Compound & Symmetry & Theory & Theoretical band gap [eV] \\
\hline
Ca2ScPt7P3 & I-4m2, no. 119 & SG4 & 0.00 \\